Simulation summary

With rSCAN, we obtain for NbSi₅C₃Ge₃ (P3m1) (+2.4% isotropic strain within the (0001) plane) a DOS within ~0.4 eV of EF of 0.241 states/eV per atom.
With RPBE, we obtain for FeB-type titanium monosilicide (remark: doubtful: the average over energy may be far from the value at the Fermi level itself, and can even change the other way) a DOS within ~0.4 eV of EF of 0.437 states/eV per atom.